Calculated properties

Within transition-state theory on r2SCAN+rVV10, Mo(C6H6)2 adsorbed on a full inhibitor layer of (dimethylamino)trimethylsilane (bound by SiMe3(NMe2) + H* → SiC3H9* + C2H7N; 2.8 per nm²) on amorphous SiO2 with 4.1 OH per nm² (1.45 nm² cell) (remark: not checked against measurements; a structure isn't fully relaxed; one patch of a glass that a learned potential made; the slab has a lower form; with estimated vibrations) is found to have a Arrhenius activation energy of molecular desorption (250 °C) of 0.49 eV, a log10 of the prefactor of molecular desorption in s⁻¹ (250 °C) of 16.4, a log10 of the rate constant of molecular desorption in s⁻¹ (150 °C) of 10.6, a log10 of the rate constant of molecular desorption in s⁻¹ (250 °C) of 11.7 and a log10 of the rate constant of molecular desorption in s⁻¹ (350 °C) of 12.5.